Computed values

optB88-vdW//rev-vdW-DF2 gives Ru(chd) adsorbed on Ru(0001) precovered with 1.9 C6H6 per nm² (1.59 nm² cell, chd: 1,3-cyclohexadiene) (remark: the same calculation in rev-vdW-DF2 missed its lab check on clean surfaces; the clean surface's cell may differ in width) a change in E_ads with respect to the pristine surface (positive = less strongly bound) of 0.39 eV.

PBEsol predicts that Ca-Hf co-doped wurtzite AlN with 16.7% Ca and 16.7% Hf on the cation sites ((0001) film, -1% biaxial strain, one Al₃₂Ca₈Hf₈N₄₈ SQS) (remark: the same calculation in r2SCAN+rVV10 missed its lab check) has a kt² of 9.3 %.

rev-vdW-DF2 gives the reaction Mo((CH3)3CN)2(CH3NCH2)(N(CH3)2)* → Mo((CH3)3CN)2(N(CH3)2)* + CH3NCH2* on Si-terminated hexagonal MoSi2(10-11) (remark: this method puts whole depositions too far uphill) an energy of reaction with all species adsorbed separately of -1.21 eV.

HSE06 gives hydrogen substituting for carbon (H_C) in 3C-carborundum (F4̄3m, no. 216) (Δμi = 0 for all elements, relative to the elemental phases) (remark: not checked against measurements) an energy of defect formation with the Fermi level at the gap centre of 4.01 eV, an energetically most favorable charge state, Fermi level halfway between VBM and CBM of 1 e, a formation energy in the +3 charge state with the Fermi level at the valence band maximum of 1.11 eV, a formation energy in the +1 charge state with the Fermi level at the valence band maximum of 2.89 eV and a formation energy in the 0 charge state with the Fermi level at the valence band maximum of 4.94 eV.

r2SCAN gives C on O's site next to interstitial H in α-Al2O3 (R-3c) (charge +3, C1 symmetry, local vibrational mode: the 2nd highest of 4, a bend or wag of H across its bond to C) a harmonic frequency of 1647 cm⁻¹, a wavenumber ν̃ in the harmonic approximation for ²H on the defect's H site of 1235 cm⁻¹ and a harmonic LVM frequency (defect carbon as ¹³C instead of ¹²C) of 1642 cm⁻¹.

rev-vdW-DF2//r²SCAN+rVV10 predicts that the etch reaction SrF2(s) + CH4(g) → SrF(CH3)(g) + HF(g) of bulk solid SrF₂ (Fm-3m) (remark: only r2SCAN+rVV10 has a lab check's verdict) has an overall reaction energy, normalised to the number of atoms removed of 6.90 eV.

scalar-relativistic r²SCAN gives the isolated neutral Be–K diatomic system (Be → K (at rest), vs. E_lab, classical scattering on the repulsive part of V(r), lowest state found) (remark: not checked against measurements) a nuclear stopping cross-section εn at an incident energy of 123 eV of 75.0 eV Å², a nuclear stopping cross-section εn at an incident energy of 369 eV of 103 eV Å², a nuclear stopping cross-section εn at an incident energy of 1231 eV of 131 eV Å² and a nuclear stopping cross-section εn at an incident energy of 3692 eV of 138 eV Å².

DD-RSH-CAM predicts that arsenic substituting for fluorine (As_F) in α-aluminium trifluoride has a minimum As–Al interatomic distance in charge state 0 of 2.37 Å, an off-center displacement of As (charge state 0) of 1.15 Å, a minimum As–Al interatomic distance in charge state -1 of 2.28 Å, an off-center displacement of As (charge state -1) of 1.06 Å, a minimum As–Al interatomic distance in charge state -2 of 2.25 Å and an off-center displacement of As (charge state -2) of 1.14 Å.